First-principles data

TaV3Te8 (space group P-6m2), neutral V-on-Te antisite (site 2 of 4), 36-atom cell by rVV10 -> electronic DOS in a window of about ±0.4 eV centered on the Fermi energy 0.633 states/eV per atom, spin polarization near the Fermi level -7.79 %, total spin magnetic moment of the cell 10.46 μ_B, max. atomic spin moment ms 2.074 μ_B
Ti4In2C (space group I41/amd) by hybrid DFT (HSE06) -> electronic DOS in a window of about ±0.4 eV centered on the Fermi energy 0.559 states/eV per atom